First-principles data

Task: estimate the GAM result for SrHfPb2O6 in F-43m.
Answer: E_f -1.8 eV per atom

Task: estimate the SevenNet-0 (machine-learned potential) result for spinel CdS4Y2.
Answer: E_f -1.7 eV per atom

Q: What does RPA@r2SCAN give for HfZr2SiC4 in P3m1?
A: The E_f is -0.2 eV per atom.

Task: estimate the BEEF-vdW result for Cu2S2Se2SnZn in Fmm2.
Answer: E_f -0.4 eV per atom

Q: What does MACE-MPA-0 (machine-learned potential) give for AuNi4Sn5 in P4/mmm?
A: The E_f is 0.0 eV per atom.

Task: estimate the PBEsol result for CdMg2S5Sn2 in R3m.
Answer: E_f -0.8 eV per atom

Task: estimate the MACE-MPA-0 (machine-learned potential) result for Mg2GdAg in I4/mmm.
Answer: E_f -0.1 eV per atom

Task: estimate the LDA result for CoMnPtV in Pmmm.
Answer: E_f -0.3 eV per atom

Task: estimate the PET-OMat-S (machine-learned potential) result for AuCaSb in P63mc.
Answer: E_f -0.8 eV per atom

Task: estimate the HSE06 result for CuV2 in P-3m1 (remark: doubtful: it includes the strain energy of another functional's geometry).
Answer: E_f 0.3 eV per atom

Q: What does PBEsol give for Mg3ZnAl2P2N8 in P1?
A: The E_f is -1.0 eV per atom.

Task: estimate the PBEsol result for GdAlH6 in R-3m.
Answer: E_f -0.3 eV per atom

Task: estimate the r²SCAN result for CrNi6Bi in P4/mmm.
Answer: E_f 0.1 eV per atom

Q: What does BEEF-vdW give for Pb3SiC6 in R3m?
A: The E_f is 1.5 eV per atom.

Q: What does LDA give for CuAuAgSn2 in P3m1?
A: The E_f is 0.1 eV per atom.

Task: estimate the WC result for LaPd6Zr in P4/mmm (remark: doubtful: it includes the strain energy of another functional's geometry).
Answer: E_f -0.8 eV per atom